DFT results

Q: What does HSE06 hybrid DFT give for orthorhombic VCu2 (Immm, #71) (remark: without LO-TO splitting)?
A: The ω_max(Γ) is 257 cm⁻¹.